Simulation summary

We ran PBEsol on Ge(Bi) (site 2 of 2) in LiIrBi2O6 (lithium iridium bismuth oxide) (R3, rhombohedral) (1 in every 6 substituted) and found that its substitution energy E_sub is -0.01 eV.
We ran r2SCAN on Al(Ge) (site 1 of 3) in Ti3Nb3Ge4 (titanium niobium germanide) (C2, monoclinic) (1 in every 12 substituted) and found that its substitution energy E_sub is 0.73 eV.
When Si(Ga) in In2GaP3 (indium gallium phosphide) (Pmn2_1, orthorhombic) (1 in every 4 substituted) is calculated with LDA (remark: doubtful: it includes the strain energy of another functional's geometry), the substitution energy E_sub is 1.03 eV.
We ran HSE06 on Sn(Ga) (site 5 of 6) in In2Ga6P7As (R3m, rhombohedral) (1 in every 18 substituted) (remark: doubtful: it includes the strain energy of another functional's geometry) and found that its substitution energy E_sub is 1.98 eV.